Simulation summary

crystal & symmetry & method & computed VBM–CBM gap [eV] \\
\hline
La3Al2VO9 & C2/m & r²SCAN+U & 1.26 \\
Al3YN4 & Cm & GW (G0W0@r²SCAN) & 4.10 \\
Sn2Ni9Mn & P4/mmm & DFT-r2SCAN & 0.00 \\
HgSO4·3H2O & Cc & DFT-HSE06 & 4.46 \\